- Si₄Ti₃Zr in Pm, ε_biax = -0.75% in the (001) plane: PET-OMat-S (machine-learned potential) strain energy per atom 1.416 meV/atom, ⟨σ∥⟩ (tension positive) -1.966 GPa
- GaSb, uniaxial strain ε = -1.5% along [110]: LDA strain energy per atom 1.819 meV/atom, uniaxial stress σ (positive in tension) -1.417 GPa
- SiSn in Fmmm, ε_biax = -3.6% in the (010) plane: GFN1-xTB (tight binding) (remark: doubtful: it relaxed to a cell whose proportions differ from the given one's by over 8%) strain energy per atom 20.96 meV/atom, ⟨σ∥⟩ (tension positive) -3.648 GPa
- C₆GeSi₃ in Cm, ε_biax = +2.4% in the (010) plane: CHGNet 0.3.0 (machine-learned potential) (remark: doubtful: it relaxed to a cell whose proportions differ from the given one's by over 8%) strain energy per atom 16.61 meV/atom, ⟨σ∥⟩ (tension positive) 10.89 GPa
- HfPt₃Si₄ in Pm, +2.4% strain along the [100] axis, no transverse cell relaxation: r2SCAN (remark: doubtful) strain energy per atom 6.745 meV/atom
- GeSi2O6 in C2, -1.6% biaxial strain in the (001) plane: PBEsol strain energy per atom 2.095 meV/atom, ⟨σ∥⟩ (tension positive) -1.266 GPa
- CdS₃Zn₂ in Imm2, ε_biax = +0.5% in the (100) plane: PBE strain energy per atom 0.302 meV/atom, ⟨σ∥⟩ (tension positive) 0.588 GPa
- MoW in Cmmm, uniaxial strain ε = +1.5% along [001]: MACE-MPA-0 (machine-learned potential) strain energy per atom 3.613 meV/atom, uniaxial stress σ (positive in tension) 4.836 GPa
- wurtzite GaN in P63mc, +0.75% biaxial strain in the (0001) plane: Tersoff (force field) strain energy per atom 1.670 meV/atom, ⟨σ∥⟩ (tension positive) 3.108 GPa
- O3-NaO₂Rh, ε_biax = +0.75% in the (0001) plane: PBEsol strain energy per atom 1.015 meV/atom, ⟨σ∥⟩ (tension positive) 2.288 GPa
- Sc8InGaAl2N12 in P-1, -4.5% biaxial strain in the (001) plane, other dimensions held: PET-OMat-S (machine-learned potential) strain energy per atom 77.72 meV/atom, ⟨σ∥⟩ (tension positive) -27.75 GPa
- AuC₂GaMn₆ in P4/mmm, ε_biax = +1% in the (100) plane: optB88-vdW (remark: doubtful: it includes the strain energy of another functional's geometry) strain energy per atom 1.833 meV/atom
- 2H-GeSi, uniaxial strain ε = +2.4% along [112̄0]: LDA strain energy per atom 5.833 meV/atom, uniaxial stress σ (positive in tension) 3.708 GPa
- Sr3Ti2SnO9 in P4/mmm, -1.6% uniaxial strain along [001]: rigid-ion Morse (force field) strain energy per atom 2.163 meV/atom, uniaxial stress σ (positive in tension) -3.526 GPa
- MoS₂Se₂W in P3m1, ε_biax = -1.2% in the (0001) plane: rev-vdW-DF2 strain energy per atom 4.402 meV/atom, ⟨σ∥⟩ (tension positive) -3.091 GPa
- SSe₃Ti₂, atomically thin sheet, +1.5% in-plane biaxial strain: PBE+rVV10L strain energy per atom 4.732 meV/atom, mean in-plane 2D stress (positive = tensile) 1.476 N/m
- AuCuSn₂ in P3̄m1, uniaxial strain ε = +1.5% along [0001]: LDA (remark: doubtful) strain energy per atom 1.929 meV/atom
- HfZrCSe in R3m, -2.4% biaxial strain in the (0001) plane: SevenNet-0 (machine-learned potential) strain energy per atom 14.31 meV/atom, ⟨σ∥⟩ (tension positive) -5.952 GPa
- TiSiO4 in F-43m, +1.2% shear strain between [110] and [001]: PW91 (remark: doubtful: it includes the strain energy of another functional's geometry) strain energy per atom 0.226 meV/atom
- SSeSn₄Te₂ in Pm, ε_biax = -0.8% in the (001) plane: MACE-MPA-0 (machine-learned potential) (remark: doubtful: it relaxed to a cell whose proportions differ from the given one's by over 8%) strain energy per atom 0.326 meV/atom, ⟨σ∥⟩ (tension positive) -0.207 GPa
- Bi2Te2Se in R3m, +0.8% uniaxial strain along [1-100]: PET-OMat-S+D3(BJ) (machine-learned potential) strain energy per atom 0.244 meV/atom, uniaxial stress σ (positive in tension) 0.304 GPa
- L12 Ag₃In, uniaxial strain ε = +2% along [001]: PBE (remark: doubtful: the k-mesh, or the interpolation on it, may be too coarse) strain energy per atom -1.324 meV/atom, uniaxial stress σ (positive in tension) -0.406 GPa
- Cd4Hg2SeS5 in P3m1, +3% biaxial strain in the (11-20) plane: PET-OMAD-S+D3(BJ) (machine-learned potential) strain energy per atom 11.35 meV/atom, ⟨σ∥⟩ (tension positive) 2.530 GPa
- LiCl in P63mc, -2.4% biaxial strain in the (0001) plane: MACE-MPA-0 (machine-learned potential) strain energy per atom 3.371 meV/atom, ⟨σ∥⟩ (tension positive) -1.073 GPa